First-principles data

PET-OMat-S+D3(BJ) (machine-learned potential) gives Hg4SSeTe2 (I-42m) (remark: without LO-TO splitting) a top zone-centre optical mode of 228 1/cm.

GGA-PBEsol gives Ba$_{3}$SrSn$_{2}$S$_{8}$ (C2) an isotropic aggregate V$_{P}$ of 3.606 km s⁻¹, a shear sound speed (polycrystalline) of 1.977 km s⁻¹ and a Debye temperature derived from elastic moduli of 214.9 K.

MACE-MPA-0 (machine-learned potential) gives Pt$_{3}$S (Cmcm) (remark: doubtful: it relaxed to a cell whose proportions differ from the given one's by over 8%) a volume of 16.5 Å³/atom.

PET-OMat-S+D3(BJ) (machine-learned potential) predicts that Ga$_{2}$Te$_{2}$BrI (Cm) (remark: without LO-TO splitting) has a top zone-centre optical mode of 272 1/cm.